* La3N2 (R-3m): r2SCAN+D3(BJ) formation energy -1.3 eV atom⁻¹
* SnPtS2Se2 (P-6m2): SCAN+rVV10 formation energy -0.1 eV atom⁻¹
* KZnHgAlS4 (C2): PBEsol formation energy -0.8 eV atom⁻¹
* Zn5S4Te (R3m): PBEsol formation energy -0.7 eV atom⁻¹